Calculated properties

When pyridine adsorbed on fluorinated bixbyite Y2O3(111), with 9.3 F per nm² (not dissociated, surface concentration 0.52E14 cm-2) is calculated with r2SCAN+rVV10 (remark: one of several forms of this termination), the d_min(N_ads-Y_surf) is 2.53 Å.